Computed values

With r2SCAN meta-GGA, we obtain for the yttrium manganese aluminum silicide Y3MnAl3Si2 (space group #189) a states at the Fermi level of 0.39 per eV per atom.

With HSE06 hybrid DFT, we obtain for the rubidium plutonium fluoride RbPu2F8 (space group #12) a calculated least direct gap of 0.38 eV.

With r2SCAN meta-GGA, we obtain for the manganese iron boride MnFeB (space group #63) a mean Bader charge (Mn) of 0.62 e, a mean Bader charge (Fe) of 0.05 e and a mean Bader charge (B) of -0.66 e.

Calculations on MnCo3 intermetallic (space group #59) with r2SCAN meta-GGA yield a log moment slope with log volume of 0.42 and a hydrostatic bulk modulus of 165 GPa.